First-principles data

SnPb3 [C2/m]
functional: PET-OMAD-S (machine-learned potential)
remark: doubtful
formation energy per atom: 0.00 eV atom⁻¹

TaCuS3 [Pnma]
functional: PBEsol
formation energy per atom: -0.82 eV atom⁻¹

Bi2V3 [R-3m]
functional: LDA
formation energy per atom: 0.16 eV atom⁻¹

Bi2Sb2STeSe4 [Pm]
functional: PBE+D3(BJ)
formation energy per atom: -0.32 eV atom⁻¹

L10 ZnPt
functional: MACE-MPA-0 (machine-learned potential)
formation energy per atom: -0.57 eV atom⁻¹

Sb2SSeTe [R3m]
functional: r2SCAN+D4
formation energy per atom: -0.23 eV atom⁻¹

CSi3 [R3m]
functional: PBEsol
formation energy per atom: 0.26 eV atom⁻¹

AuBr [P42/ncm], sheet, 1 layer
functional: LDA
remark: doubtful: it includes the strain energy of another functional's geometry
formation energy per atom: -0.17 eV atom⁻¹

corundum-type Ti2O3 [R-3c]
functional: RPBE
formation energy per atom: -2.78 eV atom⁻¹
experiment: formation enthalpy -1520 kJ/mol (α, 298 K)

ordered AlTe0.375Se0.375S0.25 [Pm]
functional: LDA
remark: doubtful: it includes the strain energy of another functional's geometry
formation energy per atom: -0.57 eV atom⁻¹

BiSb3SeTe5 [Cm]
functional: PET-MAD-S 1.6+D3(BJ) (machine-learned potential)
formation energy per atom: -0.20 eV atom⁻¹

ordered AlAs0.875Sb0.125 [C2]
functional: SevenNet-l3i5 (machine-learned potential)
formation energy per atom: -0.45 eV atom⁻¹

PbBr2 [P42/mnm]
functional: PBE
remark: doubtful: it includes the strain energy of another functional's geometry
formation energy per atom: -1.01 eV atom⁻¹
experiment: PbBr2 (Pnma): formation enthalpy -278 kJ/mol (298 K)

Mo3ReS5Se3 [Pm]
functional: rev-vdW-DF2
formation energy per atom: -0.74 eV atom⁻¹

Pb2CGe [R3m]
functional: PBEsol
formation energy per atom: 1.03 eV atom⁻¹

ordered Zr0.5Ti0.5Si [Pmc2_1]
functional: PET-OMat-S (machine-learned potential)
formation energy per atom: -0.83 eV atom⁻¹

Sn2MgO5 [Cmcm]
functional: PBE
remark: doubtful: it includes the strain energy of another functional's geometry
formation energy per atom: -1.73 eV atom⁻¹

Ga3Al3As2P4 [Cm]
functional: PET-MAD-S 1.6 (machine-learned potential)
formation energy per atom: -0.59 eV atom⁻¹

IrSe2 [Pa-3]
functional: MACE-MPA-0 (machine-learned potential)
formation energy per atom: -0.32 eV atom⁻¹

La3Pt2 [R-3]
functional: PBE
remark: doubtful: it includes the strain energy of another functional's geometry
formation energy per atom: -0.94 eV atom⁻¹

ordered Hf0.75Zr0.25S0.5SeTe0.5, two-dimensional (2D) nanosheet
functional: PBEsol
formation energy per atom: -1.25 eV atom⁻¹

Pb2ZrTiO6 [Pmm2]
functional: RPBE
remark: doubtful: it relaxed to a cell whose proportions differ from the given one's by over 8%
formation energy per atom: -2.29 eV atom⁻¹

ordered Na0.5Li0.5TaO3 [R3]
functional: PBEsol
formation energy per atom: -2.74 eV atom⁻¹

HfZrO4 [P21]
functional: PBE
remark: doubtful: it includes the strain energy of another functional's geometry
formation energy per atom: -3.43 eV atom⁻¹